Calculated properties

When one H2 molecule in SiO2 in the amorphous state (transition state with closest guest–host pair H···O at 2.40 Å, in one cell's bottleneck, bounded by a ring of 7 Si plus 7 O and centred 2.05 Å from the nearest atom of the glass without the guest) is calculated with r2SCAN+rVV10 (remark: a learned potential made the glass), the rigid-host harmonic ω_max of the guest is 4420 1/cm, the 2nd highest harmonic frequency of the guest (host atoms fixed) is 670 1/cm, the harmonic wavenumber ν̃ of the 3rd highest guest mode in a rigid glass matrix is 410 1/cm, the rigid-host harmonic frequency ω of guest mode 4 (in descending order of frequency) is 340 1/cm and the rigid-host harmonic frequency ω of guest mode 5 (in descending order of frequency) is 260 1/cm.